{"compound": "clean Al(111)", "system": "adsorbed product of the step AlMe3 → AlMe2* + Me*, 0.91 nm⁻² coverage", "method": "r²SCAN on r²SCAN+rVV10 geometries", "remark": "the product may have lower forms", "work function Φ of the adsorbate/substrate system [eV]": 4.18}
{"compound": "monoclinic ZrO₂", "system": "fluorine-nitrogen pair (F_O–N_O), charge +1, spin 1/2, on the O site with 3 Zr at a mean 2.09 Å and the O site with 3 Zr at a mean 2.09 Å, about C1 symmetry, nucleus: Zr with 6 O at 2.06 to 2.30 Å and 1 N at 2.15 Å, 2.15 Å from the atom with the most spin", "method": "r²SCAN on HSE06 geometries", "remark": "this charge is never the stable one; the isotropic part lacks core polarization; in a test radical the isotropic part was over 25% off the all-electron value", "⁹¹Zr anisotropic hyperfine coupling constant b (A∥ = a + 2b) [MHz]": -1.70}
{"compound": "tetragonal (P42/nmc) Hf₀.₅Zr₀.₅O₂:Pr with Pr at a cation-site fraction of 18.8% and compensating V_O at an O-site fraction of 4.69%", "system": "σ = 0, single SQS configuration, Hf₁₃Zr₁₃Pr₆O₆₁", "method": "r²SCAN+rVV10", "remark": "not checked against measurements; the tetragonal cell is distorted, and is tetragonal only on average; nearer to cubic than to tetragonal", "min(a_pc, b_pc, c_pc) [Å]": 5.169, "pseudocubic lattice parameter b_pc, with a_pc ≤ b_pc ≤ c_pc [Å]": 5.178, "maximum pseudocubic lattice parameter [Å]": 5.200}
{"compound": "InN (P63mc) with Se on 2.78% of the N sites (8.9×10²⁰ cm⁻³)", "system": "periodic array of neutral dopants, at the undoped r2SCAN lattice, no spin-orbit coupling", "method": "LAK on r²SCAN geometries", "remark": "not checked against measurements", "height of the Fermi level above the conduction band bottom in the undoped crystal with the same free-electron density and a uniform neutralising background [eV]": 1.523}
{"compound": "silicon (amorphous, hydrogenated, 10 at.% H, cell formula H₁₂Si₁₀₈)", "system": "reaction Si-H + H2S → Si-SH + H2 of one molecule with one Si-H bond, 3-bond average, typical sites", "method": "PBE0-D3(BJ) on r²SCAN+rVV10 geometries", "remark": "the same calculation in r2SCAN+rVV10 missed its lab check on reaction energies; a learned potential made the glass; some cells of the glass have a lower form", "final-state energy relative to the free reactant molecule and pristine glass (by-product in the gas phase, negative if exoergic) [eV]": -0.28}
{"compound": "cubic In₂O₃", "system": "molybdenum-nitrogen pair (Mo_In–N_O), charge +2, C1 symmetry, local vibrational mode: the 2nd highest of 4 found about its light atoms, mostly of atoms other than the defect's N", "method": "DFT (r2SCAN)", "remark": "its lab check passed, but had no case like this", "change in harmonic vibrational frequency on ¹⁸O labelling of one ¹⁶O lying 2.64 Å from the N of the defect [1/cm]": -12.1}
{"compound": "amorphous Ga-Zn mixed oxide with a molar Ga-to-Zn ratio of 2:1", "system": "Ga atom (bonded to 4 O; 3.72 Å from the defect) at interstitial H (charge +1; as a hydroxyl; nearest metals Ga at 2.2 Å, Ga at 2.4 Å, Ga at 2.6 Å, Ga at 3.1 Å and Zn at 3.3 Å)", "method": "DFT (r2SCAN)", "remark": "such values missed their lab check; a learned potential made the glass", "NQCC C_Q for Ga-71 [MHz]": 24.4, "EFG tensor asymmetry": 0.62}
{"compound": "amorphous In-Zn oxide (In:Zn = 1:2)", "system": "In atom (bonded to 4 O; to 5 O without the defect; 2.84 Å from the defect) at an O vacancy (charge 0; the missing O was bonded to 1 In and 3 Zn; nearest metals Zn at 1.5 Å, Zn at 1.7 Å, Zn at 1.8 Å, In at 2.8 Å and In at 2.9 Å)", "method": "DFT (r2SCAN)", "remark": "such values missed their lab check, which had only other elements; a learned potential made the glass; the sign means little, as η is near 1", "C_Q(¹¹⁵In) [MHz]": -88, "EFG tensor asymmetry": 0.97}
{"compound": "reaction MoCp(CO)2(NO)* → MoCp(CO)2* + NO* on Mo(110) precovered with 6.8 O per nm²", "system": "lateral cell area: 1.75 nm²", "method": "harmonic transition-state theory on optB88-vdW//rev-vdW-DF2", "remark": "the same calculation in rev-vdW-DF2 missed its lab check on clean surfaces' barriers; only an estimate, as no saddle converged; may be too fast, as any rise to the separated fragments isn't counted", "log10 of the reactive sticking coefficient at 300 °C, neglecting site blocking by the layer": 0.0}
{"compound": "HfO₂", "system": "O recoil, monoclinic baddeleyite lattice (a < b < c, β = 99°), single 27.1 eV recoil of an atom with 3-fold Hf coordination, simulation box of 192 atoms at 0 K, initial velocity roughly 3° from [100] and 34° from the vector to a bonded neighbor, along a line passing 1.1 Å from the O atom 2.8 Å in front", "method": "RPBE on r²SCAN geometries", "remark": "not checked against measurements", "stored energy of the relaxed damage [eV]": 4.77}
{"compound": "amorphous Ga-Zn mixed oxide with a molar Ga-to-Zn ratio of 1:1", "system": "Ga atom (bonded to 5 O; 3.92 Å from the defect) at an O vacancy (charge +2; the missing O was bonded to 1 Ga and 3 Zn; nearest metals Ga at 2.1 Å, Zn at 2.2 Å, Zn at 2.3 Å, Zn at 2.4 Å and Zn at 3.7 Å)", "method": "DFT (r2SCAN)", "remark": "not checked against measurements; a learned potential made the glass; without the cell's charged background, about 0.2 eV higher per unit of positive charge; with the core hole its sign may differ", "initial-state Ga 1s binding energy relative to the average for gallium in the defect-free film [eV]": -0.04, "initial-state Ga 1s core-level binding energy shift relative to the same atom in the defect-free structure [eV]": 0.30}
{"compound": "GaN", "system": "aluminum-beryllium pair (Al_Ga–Be_Ga), charge 0, spin 1/2, about Cs symmetry, nucleus: N with 4 Ga at 1.95 Å, 2.99 Å from the atom with the most spin, mean of 2 alike", "method": "hybrid DFT (HSE06)", "isotropic part of the nitrogen-14 hyperfine tensor [MHz]": 3.75, "axial part b of the ¹⁴N hyperfine interaction (A∥ = a_iso + 2b) [MHz]": 2.42, "¹⁴N nuclear quadrupole coupling constant [MHz]": 0.20, "asymmetry parameter of the electric-field-gradient (EFG) tensor": 0.21, "net unpaired spin inside the atomic Voronoi polyhedron [electrons]": 0.042, "s-orbital spin population in the atom's PAW sphere [electrons]": 0.002}
{"compound": "hydrolysis by water of the Si-Si bond of SiH₃-SiH₃ in aqueous solution (cluster model of silicon)", "system": "6 additional explicit water molecules, pure water, associative mechanism", "method": "ωB97M-V/C-PCM//B3LYP-D4", "remark": "this method missed its lab check", "Gibbs free energy barrier at 25 °C (largest rise from the reactants or any preceding minimum) [kJ mol⁻¹]": 128.2, "log₁₀(k_TST/s⁻¹) per bond (pure H₂O, 25 °C)": -9.7}
{"compound": "the reaction CH3CH2OH* → CH2CH2OH* + H* on Rh(111) precovered with 3.0 PF3 per nm²", "system": "1.01 nm² cell", "method": "optB88-vdW//rev-vdW-DF2", "remark": "the same calculation in rev-vdW-DF2 missed its lab check on clean surfaces' barriers", "activation barrier relative to the adsorbed reactant [eV]": 0.74, "reverse activation barrier from the separately adsorbed products [eV]": 0.67, "change in transition-state energy from the clean surface, with both energies relative to the gas [eV]": -0.17}
{"compound": "Sb atom replacing Si at the coincident-lattice interface between tetragonal MoSi₂(110) and the (0001) face of Ti", "system": "area per solute 0.71 nm², surface cell ratio 4:9, relative rotation 0.1°, residual Ti strain 2.8% / 2.5%", "method": "DFT (PBEsol)", "remark": "the same calculation in r2SCAN missed its lab check; an idealized interface, with no sites tried inside the Ti; a lower structure may exist; a lower, rearranged form isn't counted; the conductor would break within itself first", "Rice-Wang change in cleavage work per impurity atom (negative when embrittling), impurity left on the MoSi₂ side of the cleaved interface [eV]": -1.26}
{"compound": "decomposition of adsorbed SiH₃Cl to adsorbed SiH₃ and adsorbed Cl on silicon-terminated tetragonal WSi₂(112) with 14.5 extra silicon atoms preadsorbed per square nanometer", "system": "lateral cell area: 1.24 nm²", "method": "rev-vdW-DF2", "remark": "the search may have missed a lower arrangement of the layer", "TS Si···Cl distance (bond cleavage) [Å]": 2.29, "absolute value of the transition-state imaginary frequency, frozen slab [1/cm]": 150, "net Bader charge of the adsorbate at the transition state [e]": -0.18, "E_ZPE(TS) − E_ZPE(IS) [eV]": -0.02}
{"compound": "SiClOCH(CH₃)₂* → CH₃CH(CH₃)O* + SiCl* on the Si/Ti-terminated C54-TiSi₂(131) surface, indexed with a < b < c", "method": "optB88-vdW//rev-vdW-DF2", "remark": "the same calculation in rev-vdW-DF2 missed its lab check", "activation barrier relative to the adsorbed reactant [eV]": 0.41}
{"compound": "MoO₂Br₂* → MoO₂Br* + Br* on Si-terminated Mo₃Si(110) with 7.4 Br nm⁻² preadsorbed", "system": "lateral cell area: 1.35 nm²", "method": "harmonic transition-state theory on optB88-vdW//rev-vdW-DF2", "remark": "the same calculation in rev-vdW-DF2 missed its lab check on clean surfaces' barriers; only an estimate, as no saddle converged; may be too fast, as any rise to the separated fragments isn't counted", "200 °C forward rate constant, log10(k/s⁻¹)": -7.7, "300 °C forward rate constant, log10(k/s⁻¹)": -4.6, "400 °C forward rate constant, log10(k/s⁻¹)": -2.4, "log10 of the reactive sticking coefficient at 300 °C, neglecting site blocking by the layer": -17.5}
{"compound": "monoclinic Ga₂O₃", "system": "beryllium-sulfur pair (Be_Ga–S_O), charge 0, spin 1/2, on the Ga site with 4 O at a mean 1.84 Å and the O site with 3 Ga at a mean 1.91 Å, about Cs symmetry, nucleus: O with 4 Ga at 1.87 to 2.09 Å, 2.99 Å from the atom with the most spin, mean of 2 alike", "method": "DD-PBE0 on HSE06 geometries", "remark": "this charge is never the stable one", "a_iso(¹⁷O) [MHz]": -3.07, "¹⁷O dipolar hyperfine coupling T (A∥ = a_iso + 2T) [MHz]": -2.95, "¹⁷O quadrupolar coupling constant C_Q [MHz]": -2.60, "net unpaired spin inside the atomic Voronoi polyhedron [electrons]": 0.017}
{"compound": "a-InGaZnO (In:Ga:Zn = 4:1:1)", "system": "In atom (bonded to 5 O; 2.27 Å from the defect) at an O vacancy (charge +2; the missing O was bonded to 2 In and 1 Zn; nearest metals Zn at 1.9 Å, In at 1.9 Å, In at 2.3 Å, In at 3.1 Å and In at 3.2 Å)", "method": "DFT (r2SCAN)", "remark": "such values missed their lab check, which had only other elements; a learned potential made the glass", "C_Q(¹¹⁵In) [MHz]": 287, "EFG tensor asymmetry": 0.45}
{"compound": "Si (Fd-3m) with Ti on 1.56% of the Si sites (7.7×10²⁰ cm⁻³)", "system": "periodic array of neutral dopants, at the undoped r2SCAN lattice, no spin-orbit coupling", "method": "HSE06 on r²SCAN geometries", "remark": "not checked against measurements", "doped-to-undoped conduction band velocity ratio at the filling level for one electron per dopant, corrected for supercell band folding": 0.85, "unfolded conduction-band spectral weight at the Fermi level expected for one electron per dopant [%]": 58, "proportion of conduction-band wavefunction weight on Ti sites at E_F assuming one electron per dopant [%]": 36, "contribution of the replaced host atom to the conduction band before doping, at the Fermi level for one electron per dopant [%]": 1.6}
{"compound": "a-Al₂O₃-coated a-SiO₂", "system": "O atom (bonded to 1 Si at 1.69 Å and 2 Al at 1.85 to 1.94 Å; 4.7 Å from the defect's centre; 0.8 Å into the amorphous Al2O3 from the interface) at an O vacancy (charge +1; spin moment 1 μB; 2.6 Å into the amorphous Al2O3 from the interface) in a stack", "method": "HSE06 ΔSCF", "remark": "atoms' shifts narrowly missed their lab check; one small model of the interface; the mean of any spin-split line", "E_B(O 1s, with defect) − E_B(O 1s, same atom without defect) [eV]": 2.29}
{"compound": "As on Ga's site with added H near the interface of Al2O3 on cation-terminated In0.5Ga0.5As(001)", "system": "depth 3.1 Å in In₀.₅Ga₀.₅As from interface 1, upper cation-terminated In₀.₅Ga₀.₅As(001)/Al₂O₃ interface", "method": "HISS", "remark": "one site in one model; the passivant doesn't stay bonded at the defect; not checked against measurements", "binding energy E_b referenced to an isolated H atom, positive for a bound state, with the defect charge unchanged at +1 [eV]": 2.13, "binding energy with respect to free atomic hydrogen (positive if favorable) for a Fermi level at the In₀.₅Ga₀.₅As valence band edge [eV]": 1.75, "E_bind(H) (isolated-atom reference, exothermic positive, E_F at midgap of In₀.₅Ga₀.₅As) [eV]": 2.13}
{"compound": "an O vacancy with added H near the interface of amorphous SiO2 on amorphous InGaZnO4", "system": "2.2 Å into the amorphous InGaZnO4 from interface 2", "method": "HISS", "remark": "one site in one model; the passivant doesn't stay bonded at the defect; includes a wider rearrangement of the stack; an unsure charge correction; not checked against measurements", "energy released on binding a free H atom, with the Fermi level at the conduction-band minimum of amorphous InGaZnO₄ [eV]": 2.66}